Computed values

According to r2SCAN, a (0001)-oriented hexagonal InTa₃₆Si₁₇C₁₈ surface (P6̄m2, #187) has a surface energy per unit area of 2.61 J/m^2.